{"formula": "c-boron nitride", "case": "O interstitial", "xc": "DFT (r2SCAN)", "O–N nearest-neighbour bond length for charge +1 [Å]": 1.29}
{"formula": "Al7GaN8", "sg": "Cm", "case": "O interstitial, an ordered alloy", "xc": "DD-RSH-CAM", "O–N nearest-neighbour bond length for charge +1 [Å]": 1.35, "O–N nearest-neighbour bond length for charge 0 [Å]": 1.44, "O–Al nearest-neighbour bond length for charge -2 [Å]": 1.76}
{"formula": "anosovite-type tantalum(V) nitride", "case": "O interstitial", "xc": "hybrid DFT (HSE06)", "O–N nearest-neighbour bond length for charge 0 [Å]": 1.50, "O–Ta nearest-neighbour bond length for charge -2 [Å]": 1.95}
{"formula": "wurtzite aluminum nitride", "sg": "P6_3mc", "case": "O interstitial", "xc": "DD-RSH-CAM", "O–N nearest-neighbour bond length for charge +2 [Å]": 1.24, "O–N nearest-neighbour bond length for charge +1 [Å]": 1.35, "O–N nearest-neighbour bond length for charge 0 [Å]": 1.44, "O–Al nearest-neighbour bond length for charge -2 [Å]": 1.76}